| crystal | symmetry | functional | remark | E_form [eV atom⁻¹] |
|---|---|---|---|---|
| ZrTaSi | I4/mmm | DFT (PBEsol) | - | -0.76 |
| HfTi2Te6 | P-31m | rev-vdW-DF2 | - | -0.74 |
| YScO3 | Pmn21 | HSE06 hybrid DFT | - | -3.56 |
| Hf3O | P6322 | DFT (PBEsol) | - | -1.46 |
| Pb3SnSe3Te | P4mm | WC | doubtful: it includes the strain energy of another functional's geometry | -0.50 |
| Cd2Zn3Hg3S2Te6 | C2 | r2SCAN meta-GGA | - | -0.46 |
| Au2SeCl2 | P-1 | TM | doubtful: it includes the strain energy of another functional's geometry | -0.20 |
| RuSn2 | I4/mcm | LDA+SOC | - | -0.19 |
| VPdTe4 | Cm | MS0 | doubtful: it includes the strain energy of another functional's geometry | -0.35 |
| Cu4Ni2InSn | Imma | DFT (PBEsol) | - | -0.05 |
| AuIn2SnBi | P3m1 | r2SCAN meta-GGA | - | -0.04 |
| KNaCd2Sb2 | P-3m1 | DFT (PBEsol) | - | -0.33 |
| Cu8Pt3 | C2/m | r2SCAN meta-GGA | - | -0.15 |
| Pb6S2Te3Se | Cm | DFT (PBEsol) | - | -0.45 |
| ScSeS | C2/m | PET-MAD-S 1.6 (machine-learned potential) | - | -1.73 |
| TbNiAl2 | Cmcm | DFT (PBEsol) | - | -0.62 |